DFT results

r2SCAN+rVV10 predicts that a vertical ScOBr/GaS heterostructure of monolayers has a binding energy per unit area of 10.5 meV/Å², a vdW gap width of 3.50 angstrom and an interfacial dipole of -0.0274 eV.
r2SCAN+rVV10 gives a vertical ZrNCl/InSe heterostructure of monolayers a binding energy per unit area of 11.4 meV/Å², a vdW gap width of 3.39 angstrom and an interfacial dipole of -0.0785 eV.